First-principles data

According to rev-vdW-DF2, an adsorbed layer of CN on Al-terminated Al3Ti(110) (1.4 nm² of surface per periodic cell) (remark: the surface itself rearranges; may be far too high, as forms that rebuild the surface were set aside) has a Φ at 7.1 adsorbates per nm² of 4.82 eV, a Φ at 8.6 adsorbates per nm² of 5.44 eV and a Δq_Bader per adsorbate (mean, negative for electron gain) at 8.6 nm⁻² of -1.98 e.

According to DFT (PBEsol), nickel cluster (n = 3) on a monolayer MoS2 support (adsorbed without reacting with the surface) (remark: the same calculation in r2SCAN+rVV10 missed its lab check) has an energy of the heaped or upright form less the flat-lying form of 1.67 eV.

At the RPBE//r2SCAN+rVV10 level, the reaction GeH4(g) → GeH3* + H* (dissociative adsorption) at the two atoms of one dimer (bare Si and bare Si) on adsorbate-free Si(001)-2×1 with one Sn atom on the nearest crystallographically similar top site not bonded to the site (cell cross-section 2.36 nm² parallel to the surface) (remark: not checked against measurements) shows a ΔE_ads before reaction (negative if bound) of 0.02 eV and an E_rxn (product vs. separated reactants) of -1.74 eV.

According to r2SCAN + T-matrix and Boltzmann transport, Ru on Ge's site in diamond-cubic Ge in Fd-3m (neutral, 1e20 defects/cm³) (remark: this method missed its lab check) has a lattice thermal conductivity κL at 300 K for a boundary mean free path of 20 nm of 7.46 W/mK, a lattice thermal conductivity κL at 300 K for a boundary mean free path of 100 nm of 15.5 W/mK and a lattice thermal conductivity κL at 300 K for a boundary mean free path of 1000 nm of 28.5 W/mK.

At the HSE06 hybrid DFT level, V_O near the Al2O3/4H-SiC(0001) interface (C-face (000-1) 4H-SiC/a-Al2O3 interface 2, site 1.8 Å into the Al2O3, bonded to 3 Al) (remark: one site in one model; the glass itself may hold the carrier; includes a wider rearrangement of the stack; not converged with the cell's size; a lower structure may be missing; this method missed its lab check) shows an ε(+2/+1) − E_VBM, 4H-SiC of 0.93 eV, a depth of the +2/+1 charge transition level below the conduction band edge of 4H-SiC of 2.20 eV, a (+2/+1) charge transition level above the a-Al2O3 VBM of 3.21 eV and a trap level (+2/+1) below EC of a-Al2O3 of 2.22 eV.

At the HISS + transition-state theory with r2SCAN prefactors level, interstitial hydrogen in amorphous indium gallium zinc oxide (In:Ga:Zn = 4:1:1) (realization no. 3 of the 174-atom cell) (remark: a learned potential made the glass; the activation energy is too high, to judge by measurements) shows a log₁₀(D / cm² s⁻¹) in charge state +1 at 100 °C of -20.0, a log₁₀(D / cm² s⁻¹) in charge state +1 at 200 °C of -16.3, a log₁₀(D / cm² s⁻¹) in charge state +1 at 300 °C of -13.8 and a log₁₀(D / cm² s⁻¹) in charge state +1 at 400 °C of -11.9.

According to HSE06 hybrid DFT, the vacancy–Hf complex (v(Al)–Hf(Al)) in w-aluminium nitride (lowest-energy configuration for each charge state) (remark: not checked against measurements) has a minimum principal component of the elastic dipole tensor, charge state -1, Fermi level at the valence band maximum (positive for expansion) of -4.3 eV, an elastic dipole tensor, middle principal component, q = -1, EF at VBM, positive if the defect expands the lattice of 22.5 eV and a largest elastic dipole eigenvalue at charge -1, Fermi energy at the valence-band maximum (positive if the lattice expands) of 23.9 eV.

According to r2SCAN+rVV10//rev-vdW-DF2, surface-bound Mo(CO)4 on (10-11)-oriented hexagonal MoSi2 with silicon termination (remark: the same calculation in rev-vdW-DF2 missed its lab check) has an energy of formation from Mo(s), CH4(g), H2O(g) and H2(g) of 6.93 eV.

According to r2SCAN-D4//ωB97X-D3(BJ), the gas-phase dissociative ionization e⁻ + Mo(dmae) → Mo + dmae⁺ (rearranged) + 2 e⁻ (dmae: 2-dimethylaminoethoxo) (remark: not checked against measurements) has a 0 K thermochemical limit for the reaction of 8.22 eV.

At the HSE06 hybrid DFT level, Zn on the Si site in 4H-carborundum in P6_3mc (4H polytype, charge -1, spin 1/2, on the hexagonal site of Si, about Cs symmetry, nucleus: C with 3 Si at 1.82 to 1.83 Å and 1 Zn at 2.00 Å, 3.35 Å from the atom with the most spin, mean of 2 alike) shows an isotropic HFCC for ¹³C of 7.46 MHz, a b(¹³C) (where A∥ = a + 2b) of 7.12 MHz, a Voronoi atomic spin population ρ of 0.068 electrons, a l = 0 projected spin population in the atom's PAW sphere of 0.003 electrons and a local p-channel spin population (PAW-sphere projection) of 0.039 electrons.

According to RPBE, Al replacing Rh at the coincidence interface of RhAl(110) with O-terminated α-quartz SiO2(0001) (SiO2 strained 0.9% and -1.1% to fit a 10:6 surface-cell match at 0°, antisite density one per 1.25 nm²) (remark: not checked against measurements; an idealized interface, with no sites tried inside the SiO2; the partner has distorted) has a segregation energy at the most stable site, relative to a substitutional site in bulk RhAl (negative = favorable segregation) of -5.18 eV.

According to DFT (PBEsol), rutile-type TiO2 with 1 Ba and 2 Ta substituted on the Ti sublattice per 16-formula-unit cell (lowest in energy of the arrangements tried, relaxed to σij = 0, P1 space group, indexed on the ideal rutile cell with a ≤ b) (remark: the same calculation in r2SCAN+rVV10 missed its lab check; the rutile cell is partly reconstructed; the rutile cell can't hold a distortion that may lower it; the cell is polar, so this may be a frozen ferroelectric's response; undoped rutile TiO2 comes out much too soft) has a frequency of the soft mode polarized along a of 71 cm⁻¹, a frequency of the soft mode polarized along b of 42 cm⁻¹, a soft-mode wavenumber along c of 60 cm⁻¹, a soft-mode dielectric strength normalised to the sum over all polar phonons (E ∥ a) of 0.16, a b-axis soft-mode contribution normalized to the b-axis ionic dielectric constant of 0.11 and a proportion of the ionic dielectric response along c arising from the soft phonon of 0.27.